Calculated properties

With r2SCAN+rVV10, we obtain for Cd2 O6 Te1 Tl2 (C2/m) a net spin moment of 0.00 Bohr magnetons per atom.

With r²SCAN, we obtain for alpha-ThSi2-type LaSi2 a V/N of 21.9 Å^3/atom.